{"compound": "amorphous In-Ga-Zn oxide (In:Ga:Zn = 2:3:1)", "system": "O atom (bonded to 3 Ga; 2.87 Å from the defect) at an O vacancy (charge +2; the missing O was bonded to 1 In, 2 Ga and 1 Zn; nearest metals Ga at 1.9 Å, Ga at 2.2 Å, Zn at 2.3 Å, In at 2.7 Å and Ga at 3.0 Å)", "method": "r2SCAN", "remark": "such values missed their lab check; a learned potential made the glass", "quadrupole coupling C_Q of ¹⁷O [MHz]": 5.63, "field-gradient asymmetry η": 0.28}
{"compound": "the gas-phase dissociative ionization e⁻ + CH3CF2 → CH3CF⁺ + F + 2 e⁻", "system": "parent molecule: 1,1-difluoroethyl radical", "method": "r2SCAN-D4//ωB97X-D3(BJ)", "remark": "not checked against measurements", "thermochemical threshold energy at 0 K [eV]": 13.57}
{"compound": "pristine surface of amorphous Al2O3", "system": "Cl atom (bonded to Al, and to Al of the surface) of intact adsorbed AlMe2Cl, coverage 0.90 per nm²", "method": "r2SCAN ΔSCF on r2SCAN+rVV10 geometries", "remark": "its lab check passed, but had no case like this; one small patch, and a learned potential made the glass; at best metastable, as a reacted form is lower", "core-level Cl 2p3/2 binding energy (from the vacuum level of the adsorbate-free surface, calibrated to one measured line) [eV]": 205.45}
{"compound": "the reaction SiH4* → SiH3* + H* on Rh(111) precovered with 1.9 acac per nm²", "system": "1.57 nm² cell, acac: acetylacetonate", "method": "optB88-vdW//rev-vdW-DF2", "remark": "the same calculation in rev-vdW-DF2 missed its lab check on clean surfaces' barriers; an adsorbed state may be short-lived; the saddle is mainly another motion than the bond's breaking", "reverse activation barrier from the separately adsorbed products [eV]": 1.62}
{"compound": "gas-phase reaction La(OiPr)3 + NH3 → La(NH2)(OiPr)2 + iPrOH", "method": "transition-state theory on PBE0-D3(BJ)", "remark": "not checked against measurements; the saddle lies below the separated products; the reactants first form a complex; the barrier from the reactants' complex may be much higher", "log10 of the rate per molecule in s⁻¹ under 100 Pa of the co-reactant (200 °C)": -0.8, "log10 of the rate per molecule in s⁻¹ under 100 Pa of the co-reactant (300 °C)": 1.0, "log10 of the rate per molecule in s⁻¹ under 100 Pa of the co-reactant (400 °C)": 2.3}
{"compound": "O vacancy in an W(110)-electrode stack of (010) m-HfO2 holding 5.6 more O per nm²", "system": "1.9 Å from the electrode's outer plane at interface 2, at a site bonded to 2 Hf + 1 W, 9.4×10¹³ per cm²", "method": "HSE06", "remark": "one site in one model", "number of Bader electrons that the electrode gains from the defect": 0.85}
{"compound": "the reaction AlH2(Me-amd)* → AlH2* + Me-amd* on Al/Sc-terminated Al3Sc(111)", "system": "Me-amd: N,N'-dimethylacetamidinate", "method": "optB88-vdW//rev-vdW-DF2", "remark": "the same calculation in rev-vdW-DF2 missed its lab check; DFT didn't follow the whole path", "activation barrier from the adsorbed reactant [eV]": 0.28, "energy of the transition state relative to the gas-phase reactant [eV]": -1.21}
{"compound": "Ir(CH2CHCH2)(CH2CHCH)* fragmentation step giving Ir(CH2CHCH2)* + CH2CHCH* on an Ir(111) slab", "method": "harmonic transition-state theory on r2SCAN+rVV10//rev-vdW-DF2", "remark": "the same calculation in rev-vdW-DF2 missed its lab check on barriers", "log10 of the forward rate constant in s⁻¹ (200 °C)": 7.7, "log10 of the forward rate constant in s⁻¹ (300 °C)": 8.7, "log10 of the forward rate constant in s⁻¹ (400 °C)": 9.4, "log10 of the backward rate constant in s⁻¹ (300 °C, per site at unit coverages)": 8.6}
{"compound": "a-SiO2 with an OH site density of 4.1 sites/nm²", "system": "reaction O-H* + MoCl5 → O-MoCl4* + HCl at a full inhibitor layer of CF3COOH (bound by CF3COOH + OH* → C2O2F3* + H2O; 3.4 per nm²), less one molecule per cell,, 1.45 nm² cell, gas at 10 Pa", "method": "transition-state theory on r2SCAN+rVV10", "remark": "not checked against measurements; one patch of a glass that a learned potential made; the slab has a lower form; with estimated vibrations", "Arrhenius activation energy of the reaction from the adsorbed state (400 °C) [eV]": 0.94, "log10 of the prefactor of the reaction from the adsorbed state in s⁻¹ (400 °C)": 11.8, "log10 of the rate constant of the reaction from the adsorbed state in s⁻¹ (400 °C)": 4.8, "log10 of the reverse rate constant in s⁻¹ (400 °C)": 8.8, "log10 of the reaction probability per collision (400 °C)": -7.3}
{"compound": "gas-phase dissociative ionization e⁻ + SiMeCl2 → SiMeCl⁺ + Cl + 2 e⁻", "method": "r2SCAN-D4//ωB97X-D3(BJ)", "remark": "not checked against measurements", "thermochemical threshold energy at 0 K [eV]": 11.97}
{"compound": "bare bixbyite In2O3(111)", "system": "reaction SiMe3(NMe2) → SiMe3* + NMe2* (dissociative adsorption), 1.78 nm² cell", "method": "RPBE//r2SCAN+rVV10", "remark": "not checked against measurements", "adsorption energy before reaction (negative if bound) [eV]": 0.34, "reaction energy (from the separated reactants to the product) [eV]": -0.21, "reaction energy (from the separated reactants to the product, at the best site found) [eV]": -0.54}
{"compound": "substrate-free ZrO2 film with a thickness of 5 cation layers, cut parallel to the (111) plane of the polar Pca21 crystal", "system": "polar axis c, at -1.5% biaxial strain, with 1 × (OH⁻ added on the positive face and H⁺ added on the negative face) per 44 Å² cell", "method": "one-shot HSE06 on r2SCAN+rVV10 orbitals and geometries", "remark": "this method missed its lab check; sensitive to the arrangement of H; the k-mesh can miss a band edge", "ionisation energy (from the bulk band edge, polarization's positive face) [eV]": 7.55, "ionisation energy (from the bulk band edge, polarization's negative face) [eV]": 7.33}
{"compound": "Ga6Y", "space_group": "P4/nbm, no. 125", "system": "r2SCAN structure", "method": "r2SCAN+SOC + Boltzmann transport with a constant mean free path", "remark": "the same calculation in r2SCAN missed its lab check; so anisotropic that a polycrystal's value can lie far from the mean", "ordinary weak-field Hall coefficient at 295 K (negative if electron-like) (field along a) [×10⁻¹⁰ m³/C]": -5.61, "ordinary weak-field Hall coefficient at 295 K (negative if electron-like) (field along c) [×10⁻¹⁰ m³/C]": 1.14, "ordinary weak-field Hall coefficient at 295 K (negative if electron-like) (averaged over directions) [×10⁻¹⁰ m³/C]": -3.36}
{"compound": "one adsorbed Ru atom on an W(211) substrate", "method": "transition-state theory on PBEsol", "remark": "the same calculation in r2SCAN+rVV10 missed its lab check on barriers", "rate per path of hopping in the easiest direction (25 °C) [s⁻¹]": 1.6, "rate per path of hopping in the easiest direction (100 °C) [s⁻¹]": 460, "rate per path of hopping in the easiest direction (250 °C) [s⁻¹]": 290000, "rate per path of hopping in the easiest direction (400 °C) [s⁻¹]": 1e+07}
{"compound": "amorphous In-Ga-Zn-O (In:Ga:Zn = 1:3:6)", "system": "Zn atom (bonded to 3 O and 1 H; to 3 O without the defect; 1.75 Å from the defect) at interstitial H (charge -1; as H on metal; nearest metals Zn at 1.7 Å, Zn at 1.7 Å, Zn at 2.9 Å, Ga at 3.0 Å and Zn at 3.3 Å)", "method": "r2SCAN", "remark": "not checked against measurements; a learned potential made the glass; usually not the lowest form at this charge; includes a lasting rearrangement of the glass; without the cell's charged background, about 0.2 eV higher per unit of positive charge; with the core hole its sign may differ", "initial-state Zn 1s binding-energy shift (relative to its element's mean in the defect-free film) [eV]": 0.91, "initial-state Zn 1s binding-energy shift (relative to the same atom without the defect) [eV]": 0.43}
{"compound": "AlRu", "space_group": "Pm-3m, no. 221", "system": "silicon incorporated on the ruthenium sublattice", "method": "PBEsol + defect scattering theory", "remark": "not checked against measurements", "residual resistivity in the dilute limit [μΩ cm per at.%]": 8.02}
{"compound": "gas-phase reaction [Hf(OiPr)4]2 → 2 Hf(OiPr)4", "method": "a collision-limit estimate on r2SCAN-D4//PBE0-D3(BJ)", "remark": "not checked against measurements; at the collision or kT/h limit", "log10 of an upper bound on the high-pressure rate constant in s⁻¹ (400 °C)": 13.1}
{"compound": "cyclo-C(CH2CH2)CH(O)CHCHCHCH adsorbed on Ru(10-15)", "method": "rev-vdW-DF2", "shortest bond from adsorbate C to surface Ru [Å]": 2.09, "shortest bond from adsorbate O to surface Ru [Å]": 2.11, "longest C-C bond length within the adsorbate [Å]": 1.53, "C-O bond length within the adsorbate [Å]": 1.45}
{"compound": "H-terminated Si0.5Ge0.5(100)-(2×1) surface with one H per dimer atom", "system": "etch step (*Ge)(*GeH)(*Si)SiH + HCl(g) → (*Ge)(*GeH)(*Si)SiCl + H2(g) (HCl replacing H), at a site where one Si atom starts bonded to H at 1.49, Si at 2.36, Ge at 2.40, Ge at 2.45 Å, 1.22 nm² cell", "method": "RPBE//r2SCAN+rVV10", "remark": "r2SCAN+rVV10 missed its lab check on barriers; one random arrangement of the alloy", "activation barrier (from the adsorbed state) [eV]": 1.36, "transition-state energy (relative to the separated reactants) [eV]": 1.51, "reverse barrier (from the adsorbed products) [eV]": 2.16, "overall barrier (largest rise from any state to a later one, desorption included) [eV]": 1.51}
{"compound": "Si vacancy near the interface of SiO2 on Si(001) under 1.5% biaxial compression", "system": "2.1 Å into the Si from interface 1, at a site bonded to 4 Si, Fermi level at the VBM of Si, against Si", "method": "HSE06", "remark": "one site in one model; not checked against measurements", "formation energy (charge +1) [eV]": 1.76, "formation energy (charge 0) [eV]": 2.13, "formation energy (charge -1) [eV]": 2.75, "formation energy (charge -2) [eV]": 3.69}
{"compound": "gaseous SnCl2(OEt)⁻", "system": "singlet, anion of: dichloro(ethoxo)tin", "method": "ωB97X-D3(BJ)", "zero-point energy [eV]": 1.951}
{"compound": "Al7BN8", "space_group": "Cm, no. 8", "system": "lanthanum incorporated on the boron sublattice, an ordered alloy", "method": "r2SCAN", "unpaired electrons (charge +1)": 1, "unpaired electrons (charge 0)": 0.0}
{"compound": "otherwise H-passivated 4H-SiC(000-1) surface with bilayer-high steps", "system": "reaction H(g) + Cl* → HCl(g) (abstraction by a radical) at a surface Si atom at a step's edge, a neighbouring Si bears H, 2.62 nm² cell", "method": "ωB97M-V//r2SCAN+rVV10", "remark": "r2SCAN+rVV10 missed its lab check on barriers", "activation barrier (from the adsorbed state) [eV]": 0.74, "transition-state energy (relative to the separated reactants) [eV]": 0.76, "reverse barrier (from the adsorbed products) [eV]": 0.47, "overall barrier (largest rise from any state to a later one, desorption included) [eV]": 0.76}
{"compound": "cubic O3Y2", "space_group": "Ia-3, no. 206", "system": "barium incorporated on the yttrium sublattice, on the 8a site with 6 O neighbours at a mean 2.28 Å", "method": "DD-RSH-CAM", "remark": "a charge may not be stable; this method missed its lab check on levels", "zero phonon line (electron capture at charge 0) [eV]": 5.10, "relaxation energy (electron capture at charge 0) [eV]": 1.33, "mean phonon energy (electron capture at charge 0) [meV]": 49, "lower bound on the Huang Rhys factor (electron capture at charge 0)": 27.3, "classical barrier to nonradiative capture (electron capture at charge 0) [eV]": 2.68, "emission peak if radiative (electron capture at charge 0) [eV]": 3.77}